bare Mo(110) surface, reaction Mo(NtBu)2(NMe2)2 → Mo(NtBu)2(NMe2)* + NMe2* (Mo(NtBu)2(NMe2)2 = bis(tert-butylimido)bis(dimethylamido)molybdenum) at a full inhibitor layer of aniline (bound by aniline → C6H6N* + ½ H2; 2.6 per nm²), less one molecule per cell,, 1.54 nm² periodic slab model / r2SCAN+rVV10 (remark: an unconfirmed saddle) / shorter active Mo-N distance in the transition state 2.30 Å / longer forming-or-breaking Mo-N distance at the TS 2.50 Å / reacting Mo-Mo distance at the TS 3.30 Å
amorphous Al2O3 with 7.2 OH/nm², reaction [C6H6N]* + Mo(CO)6 → [C6H6N]Mo(CO)5* + CO at a full inhibitor layer of aniline (bound by aniline + OH* → C6H6N* + H2O; 4.5 per nm²), less one molecule per cell,, 1.11 nm² periodic slab model / r2SCAN+rVV10 (remark: one patch of a glass that a learned potential made; the slab has a lower form) / transition-state Mo–N distance (reacting atoms) 2.95 Å / transition-state Mo–C distance (reacting atoms) 2.81 Å